First-principles data

According to rev-vdW-DF2, Al(C2H5)2Cp adsorbed on Al/Sc-terminated Al3Sc(111) has a shortest bond from adsorbate Al to surface Al of 2.64 Å, a shortest bond from adsorbate Al to surface Sc of 2.95 Å, a shortest bond from adsorbate C to surface Sc of 2.46 Å, a shortest bond from adsorbate H to surface Sc of 2.23 Å, a shortest bond from adsorbate C to surface Al of 2.16 Å and a longest Al-C bond length within the adsorbate of 2.35 Å. At the rev-vdW-DF2 level, the reaction H2O* → OH* + H* on Cu(111) (remark: not checked against measurements) shows a reaction energy (each species adsorbed separately) of 0.01 eV. At the rev-vdW-DF2 level, the reaction SiCl3CH3* → SiCl2CH3* + Cl* on Si-terminated C54-TiSi2(111) shows a Si-Cl distance in the transition state (breaking bond) of 2.33 Å, a magnitude of the transition state's imaginary frequency (rigid slab) of 79 cm-1, a net Bader charge on the adsorbate in the transition state of -0.34 e and a zero-point correction to the forward barrier of -0.03 eV. At the r²SCAN level, an O atom (bonded to 1 In, 1 Ga and 1 Zn at 1.81 to 2.07 Å) in amorphous In-Ga-Zn-O (In:Ga:Zn = 3:2:1) (quenched structure 2, no defects) (remark: such values missed their lab check; a learned potential made the glass) shows a quadrupole coupling C_Q of ¹⁷O of 3.90 MHz and a field-gradient asymmetry η of 0.65.